* Pt2O2SeS (Pm, no. 6): vdW-DF-cx excess enthalpy over a mechanical mixture of P3m1 PtOSe and P3m1 PtOS 1.282 meV atom⁻¹